Simulation summary

r²SCAN+rVV10 run on otherwise Cl-covered Ge(001)-2×1, reaction SiHCl3(g) → SiCl3* + H* (dissociative adsorption) at the two atoms of one dimer (bare Ge and bare Ge), 2.56 nm² cell finished: product-state bond length of the newly formed Si–Ge bond = 2.38 Å, product-state bond length of the newly formed H–Ge bond = 1.53 Å